HSE06 ΔSCF on r2SCAN geometries predicts that As on Si's site next to interstitial O in 4H-SiC [P63mc] (4H polytype, charge +1, on the Si site with 4 C at 1.88 to 1.89 Å and the C site with 4 Si at 1.88 to 1.90 Å, atom: C with 1 O at 1.38 Å, 2 Si at 1.85 to 1.89 Å and 1 As at 1.89 Å, 1.4 Å from the defect) (remark: such values missed their lab check) has a C 1s binding energy shift with respect to the corresponding site in the pristine bulk of 2.21 eV and a C 1s core-level shift with respect to the site-averaged pristine bulk value of 2.18 eV. r2SCAN+rVV10 gives Sc-doped rocksalt GaN with 29.2% of the cation sites substituted (relaxed lattice parameters and positions (zero stress), one Ga34Sc14N48 SQS, no configurational averaging) (remark: this method missed its lab check) an energy relative to the wurtzite phase of 409.9 meV per formula unit. r2SCAN+rVV10 predicts that (3-aminopropyl)triethoxysilane adsorbed on amorphous Si3N4 with 4.3 NH2 and 4.3 NH per nm² (1.16 nm² cell) (remark: not checked against measurements; crowded by its periodic images; one patch of a glass that a learned potential made; the slab has a lower form) has an adsorption energy for molecular (undissociated) adsorption, negative if favourable of -1.37 eV. DFT-r2SCAN gives Na on Zr's site in ZrO2 [Pca21] a Q_Bader(Na), q = 0 of 0.87 e, a Q_Bader(Na), q = -1 of 0.87 e and a Q_Bader(Na), q = -3 of 0.87 e. HSE06 on r2SCAN geometries gives an O atom (bonded to 2 Ga and 1 Zn; 3.62 Å from the defect) at an O vacancy (charge +2; the missing O was bonded to 2 Ga and 2 Zn; nearest metals Zn at 2.1 Å, Ga at 2.3 Å, Ga at 2.4 Å, Zn at 2.4 Å and Ga at 2.9 Å) in amorphous InGaZnO4 of low density (5.53 g/cm³) (remark: such values missed their lab check; a learned potential made the glass) a C_Q(¹⁷O) of 4.95 MHz. harmonic transition-state theory on optB88-vdW//rev-vdW-DF2 predicts that the reaction Me-amd* + HI* → HMe-amd* + I* on Rh(111) (HMe-amd: N,N'-dimethylacetamidine, Me-amd: N,N'-dimethylacetamidinate) (remark: the same calculation in rev-vdW-DF2 missed its lab check on barriers) has a base-10 logarithm of the per-site forward rate constant in s⁻¹ at 200 °C and unit coverages of 9.5, a base-10 logarithm of the per-site forward rate constant in s⁻¹ at 300 °C and unit coverages of 9.9, a base-10 logarithm of the per-site forward rate constant in s⁻¹ at 400 °C and unit coverages of 10.1 and a log10(k_rev/s⁻¹) at 300 °C, per site at unit coverages of -2.3. r2SCAN+rVV10 gives single Cd atom on freestanding pristine monolayer 1T-PtSe2 (remark: not checked against measurements) a barrier to cross the sheet from its landing position of 2.11 eV. PBEsol ΔSCF on HSE06 geometries gives a C atom (bonded to 3 Si at 1.87 to 1.90 Å and 1 Al at 1.99 Å; 3.0 Å from the defect's centre; 0.8 Å into the 4H-SiC from the interface at the C face (000-1) of 4H-SiC) at a C dangling bond (backed by three Si) (charge 0; spin moment 1 μB; 1.1 Å into the 4H-SiC from the interface at the C face (000-1) of 4H-SiC) in a stack of Al2O3/4H-SiC(0001) (remark: atoms' shifts narrowly missed their lab check; one small model of the interface; the mean of any spin-split line) a C 1s XPS chemical shift from the mean binding energy in the defect-free 4H-SiC interior of 0.06 eV. PBEsol + transition-state theory with r2SCAN vibrations predicts that RhSi [Pnma] (Rh-rich by 0.2 at.%) (remark: the same calculation in r2SCAN missed its lab check on diffusion in compounds; a lower path may exist) has a diffusion activation energy Q of Rh along [100] for net transport, not tracer diffusion, at 300 °C of 1.80 eV, a log₁₀ of the a-axis Rh diffusivity for net mass transport (not the tracer diffusivity) in cm²/s at 100 °C of -30.4, a log₁₀ of the a-axis Rh diffusivity for net mass transport (not the tracer diffusivity) in cm²/s at 300 °C of -21.9 and a log₁₀ of the a-axis Rh diffusivity for net mass transport (not the tracer diffusivity) in cm²/s at 400 °C of -19.5. DFT-r2SCAN gives an In atom (with a share of the trapped electrons; neighbours O at 2.12, 2.32, 2.37, 2.42 and 2.51 Å; nearest metal In at 2.93 Å; 1.87 Å from the defect) at an O vacancy holding one H (charge -1; as H on metal; the missing O was bonded to 3 In; nearest metals In at 1.7 Å, In at 1.9 Å, In at 2.4 Å, Ga at 3.4 Å and In at 3.4 Å) in amorphous In-Ga oxide (In:Ga = 1:1) (remark: not checked against measurements; a learned potential made the glass; metals trap two of the electrons, and in HSE06 such forms are almost never as stable as charge +1; without the cell's charged background, about 0.2 eV higher per unit of positive charge; with the core hole its sign may differ) an In 1s XPS binding energy shift (initial-state approximation) referenced to the mean of all In sites in the defect-free film of 0.39 eV and an initial-state ΔBE(In 1s) vs. the same atom without the defect of 0.28 eV. LAK on r2SCAN geometries predicts that an In atom (bonded to 5 O; 2.36 Å from the defect) at an O vacancy (charge 0; the missing O was bonded to 4 In; nearest metals In at 1.9 Å, In at 2.1 Å, In at 2.2 Å, In at 2.4 Å and Zn at 3.5 Å) in amorphous InZnO_x (In/Zn = 1/1) (remark: such values missed their lab check, which had only other elements; a learned potential made the glass; it may ionize in a larger cell) has a quadrupole coupling constant C_Q of ¹¹⁵In of 157 MHz. HSE06//r2SCAN+rVV10 predicts that hydroxylated β-Ga2O3(010) (starting terminal/bridging OH = 5.8/5.8 nm⁻²) with Br substituting for OH at a coverage of 0.7 Br nm⁻² (1.37 nm² supercell) has a vacuum-referenced VBM of the slab's upper half of -7.76 eV and a conduction band minimum of the slab's upper half relative to vacuum of -3.40 eV. r2SCAN-D4/SMD//B3LYP-D4 gives the aqueous cleavage of the Si-Ge bond of SiHF2-GeH3 (a cluster model of SiGe) by F⁻ (3 further explicit waters, etchant at 1 mol/L, associative path) (remark: this method missed its lab check; in ωB97M-V/SMD it lies below a neighboring minimum, so is no barrier from that side) a ΔG‡(TS2) with respect to the separated reactants for Si–O bond formation at 25 °C of 15.5 kJ mol⁻¹ and a free energy of TS4 (2 hydrogen transfers) relative to the isolated reactants at 25 °C of -5.3 kJ mol⁻¹. DFT (LDA) gives polar orthorhombic (Pca21) ZrO2 with Ge on 12.5% of the cation sites, with the dopants clustered on neighbouring sites (stress-free, Zr28Ge4O64 cell, uniform polarization reversal with the polar and spacer layers swapping roles) (remark: the same calculation in r2SCAN+rVV10 missed its lab check; real films switch at far lower fields) an ideal coercive field from the steepest point of the switching energy profile, forward of 4.7 MV/cm and an intrinsic switching field from the maximum slope of the energy path, backward of 3.8 MV/cm. r2SCAN+rVV10 gives acetone adsorbed on α-cristobalite SiO2(101) with 4.9 single silanols per nm² (undissociated, 0.61 molecules/nm²) a minimum H-bond length, surface O-H···O (H···acceptor distance) of 1.77 Å, a largest change in C-O bond length on adsorption of 0.019 Å and a largest-magnitude change in C-C bond length on adsorption (signed) of -0.015 Å. HSE06 (partly with r2SCAN force constants) + T-matrix and Boltzmann transport gives S on O's site in wurtzite ZnO [P63mc] (neutral, 1e20 defects/cm³) (remark: the same calculation in r2SCAN missed its lab check) a mean phonon-defect scattering rate τ⁻¹ at a frequency of 1.5 THz of 0.99 ns⁻¹, a mean phonon-defect scattering rate τ⁻¹ at a frequency of 2 THz of 6.2 ns⁻¹, a mean phonon-defect scattering rate τ⁻¹ at a frequency of 3 THz of 43 ns⁻¹ and a mean phonon-defect scattering rate τ⁻¹ at a frequency of 4 THz of 31 ns⁻¹. binary-encounter-Bethe (BEB) theory on Hartree-Fock orbitals with an ωB97M-V threshold predicts that gaseous SiH3(OPh) (name: (phenoxy)silane) (remark: not checked against measurements) has a peak electron-impact total ionization cross section (TICS) of 17.3 Å² and an electron energy at the ionization cross section maximum of 75 eV. transition-state theory on rev-vdW-DF2//r2SCAN+rVV10 gives the reaction O-H* + (O)2Hf(NEtMe)2* → (O)3Hf(NEtMe)* + HNEtMe (later ligand exchange; following O-H* + Hf(NEtMe)4 → O-Hf(NEtMe)3* + HNEtMe and then O-H* + O-Hf(NEtMe)3* → (O)2Hf(NEtMe)2* + HNEtMe; the grafted Hf is bonded to three O of the surface) on hydroxylated m-HfO2(-111) with 2.3 terminal and 2.3 bridging OH groups per nm² (1.31 nm² supercell) (remark: r2SCAN+rVV10 missed its lab check on barriers; a lower path may exist; the products lie above the transition state) a log10(k/s⁻¹) at 100 °C of -1.0, a log10(k/s⁻¹) at 200 °C of 1.9, a log10(k/s⁻¹) at 300 °C of 3.8 and a log10(k/s⁻¹) at 400 °C of 5.1. r2SCAN+rVV10 predicts that a 5-atom Ti cluster on monolayer WS2 (unreacted with the surface) (remark: this method missed its lab check; rests on an intact structure that is metastable against reacting with the surface) has an energy of the heaped or upright form less the flat-lying form of -0.05 eV. r2SCAN+rVV10 + harmonic transition-state theory on rescaled rev-vdW-DF2 geometries and vibrations gives inward diffusion of B at the Ni/Si-terminated NiSi(111) surface (axes b < a < c, 1.3 B atoms/nm², from its most stable site on the surface to that up to 2.15 Å deep) (remark: not checked against measurements) a decimal logarithm of the rate constant k in reciprocal seconds at 200 °C of 1.5, a decimal logarithm of the rate constant k in reciprocal seconds at 300 °C of 3.5 and a decimal logarithm of the rate constant k in reciprocal seconds at 400 °C of 4.9. HSE06-D3//r2SCAN+rVV10 predicts that NEt3 adsorbed on amorphous Si2N2O with 1.7 NH2, 3.4 OH and 3.4 NH per nm² (undissociated, 0.85 molecules/nm²) (remark: not checked against measurements; one small patch, and a learned potential made the glass; the surface is metastable, as it has a lower form) has an adsorption energy, defined as E(adsorbate/surface) − E(surface) − E(free adsorbate) of -0.88 eV. PBE0-D4//rev-vdW-DF2 predicts that the sublimation 1/2 In2(C5H9O2)2(Et)4(s) → InC9H19O2(g) (C5H9O2 has SMILES [O-]CC1CCCO1) (P21/c molecular solid, 4 f.u. in each primitive cell, hypothetical packing borrowed from the analogous aluminum compound) (remark: the same calculation in rev-vdW-DF2 missed its lab check on differences between like compounds) has an E_sub (no ZPE or thermal corrections) of 140.5 kJ mol⁻¹ and a latent heat of sublimation at 298 K, estimated by subtracting 2RT from the static energy of 135.5 kJ mol⁻¹. ωB97X-D3(BJ) gives gaseous LaMe2 (name: dimethyllanthanum) an E_ZPE of 1.809 eV. rev-vdW-DF2 predicts that SiF2 on clean RuAl(110) (undissociated, 1.00 molecules/nm²) has a shortest adsorbate–surface Si–Ru distance of 2.38 Å.